First-principles data

LuScSi2O7 [C2, monoclinic], Cl-on-O substitution (site 3 of 4), 1/21 substitution; GGA-PBE (remark: doubtful: it includes the strain energy of another functional's geometry); substitutional energy 5.0 eV
Th2SbN2 [I4/mmm, tetragonal], In-on-Sb substitution, doped at 1 in 5, biaxially strained by -2% in the (001) plane; GGA-PBEsol; substitutional energy 1.1 eV
ordered Cd0.5Hg0.5Br2 [P-4m2, tetragonal], Li-on-Cd substitution, doped at 1 in 4, biaxially strained by +2% in the (001) plane; GGA-PBE (remark: doubtful: it includes the strain energy of another functional's geometry); substitutional energy 0.5 eV
Ga3NP2 [P3m1], C substituting for N, 1 in 4; GGA-PBEsol; substitutional energy 1.8 eV
WSSe [P-3m1, trigonal], P-on-S substitution, 1/8 substitution; optB88-vdW (remark: doubtful: it includes the strain energy of another functional's geometry); substitutional energy 1.8 eV
Cd2SSe [R-3m], Cl substituting for S, 1 in 7; PET-OMAD-S+D3(BJ) (machine-learned potential); substitutional energy -0.5 eV
K3Mo2O7I [P63/mmc], W substituting for Mo, 1 in 4; WC (remark: doubtful: it includes the strain energy of another functional's geometry); substitutional energy -0.5 eV
TaVC [P-3m1, trigonal], Mo-on-vanadium substitution, 1/8 substitution; LAK (remark: doubtful: it includes the strain energy of another functional's geometry); substitutional energy 0.4 eV
AlBN2 [Cm, monoclinic], C-on-N substitution (4-fold site), 1/16 substitution; rev-vdW-DF2; substitutional energy 3.9 eV
LiCu3Al4O8 [C2], Pb substituting for Al (site 1 of 3), 1 in 8; r²SCAN (remark: doubtful: it includes the strain energy of another functional's geometry); substitutional energy 5.6 eV
CaC2-type BaO2, Na-on-Ba substitution, 1/8 substitution; vdW-DF2 (remark: doubtful: it includes the strain energy of another functional's geometry); substitutional energy 3.9 eV
WO3 [P-421m, tetragonal], Nb-on-W substitution, 1/8 substitution; WC (remark: doubtful: it includes the strain energy of another functional's geometry); substitutional energy 0.1 eV
CaPdBr6 [R-3], Ag substituting for Pd, 1 in 4; r²SCAN (remark: doubtful: it includes the strain energy of another functional's geometry); substitutional energy 1.7 eV
GaAl4PSb4 [R3m], Ge substituting for Al (site 2 of 4), 1 in 16; GGA-PBEsol; substitutional energy 1.2 eV
ordered Hf0.5Zr0.5S2 [P2/m, monoclinic], As-on-S substitution (next to 1 Hf and 2 Zr), biaxial strain: +2%, strain plane: (100) ({0001} in the hexagonal basis), doping level: 1 in 16; r2SCAN+rVV10 (remark: doubtful: it includes the strain energy of another functional's geometry); substitutional energy 3.0 eV
ordered Ge0.25Sn0.75O2 [Immm, orthorhombic], P-on-O substitution (site 3 of 3), 1/16 substitution; PBE+D3 (remark: doubtful: it includes the strain energy of another functional's geometry); substitutional energy 5.5 eV
LiInO2 [R-3m, rhombohedral], N-on-O substitution, 1/14 substitution; GGA-PBEsol; substitutional energy 5.0 eV
WGeSi [Amm2, orthorhombic], Bi-on-Ge substitution (next to 5 Ge and 5 W), 1/8 substitution; PW91 (remark: doubtful: it includes the strain energy of another functional's geometry); substitutional energy 2.7 eV
MoSeTe [P-6m2, hexagonal], Bi-on-Te substitution, 1/8 substitution; PET-OMat-S+D3(BJ) (machine-learned potential); substitutional energy 1.1 eV
B2NP [P3m1, trigonal], Ge-on-P substitution, 1/9 substitution; GGA-PBE; substitutional energy 2.4 eV
CdAl2O4 [I41/amd, tetragonal], Cu-on-Cd substitution, 1/4 substitution; PET-OMat-S (machine-learned potential); substitutional energy 1.4 eV
GaVC2 [P1, triclinic], Ge-on-Ga substitution (site 5 of 5), 1/10 substitution; r²SCAN (remark: doubtful: it includes the strain energy of another functional's geometry); substitutional energy -0.2 eV
Ti2HfCN2 [Imm2, orthorhombic], Mo-on-Ti substitution (site 2 of 2), 1/10 substitution; GGA-PBE (remark: doubtful: it includes the strain energy of another functional's geometry); substitutional energy 2.4 eV
stannite-type Cu2CoSnS4, Cr-on-Co substitution, 1/4 substitution; SevenNet-l3i5 (machine-learned potential); substitutional energy -0.3 eV
SiGe [Imm2], Al substituting for Si (site 1 of 3), 1 in 15; GGA-PBEsol; substitutional energy 0.6 eV
CuBS2 [I-42d, tetragonal], Be-on-B substitution, 1/8 substitution; SevenNet-l3i5 (machine-learned potential); substitutional energy -1.3 eV
Ti2CN [P4/mmm], Ge substituting for C, 1 in 8; GGA-PBEsol; substitutional energy 4.3 eV
LuF3 [P-3m1], Cd substituting for Lu, under +1.2% of biaxial strain in the (0001) plane, 1 in 9; GGA-PBE (remark: doubtful); substitutional energy 10.9 eV
LiIO3 [P3, trigonal], W-on-I substitution, 1/6 substitution; r²SCAN; substitutional energy -4.0 eV
TiMoS4 [P-6m2, hexagonal], P-on-S substitution (next to 3 Ti), 1/16 substitution; LDA (remark: doubtful: it includes the strain energy of another functional's geometry); substitutional energy 2.5 eV
SnSi4C5 [P3m1], B substituting for C (site 3 of 5), 1 in 20; PET-OMAD-S (machine-learned potential); substitutional energy 1.7 eV
GeSi5 [C2/m, monoclinic], P-on-Si substitution (site 2 of 5), 1/30 substitution; GGA-PBEsol (remark: doubtful); substitutional energy 0.0 eV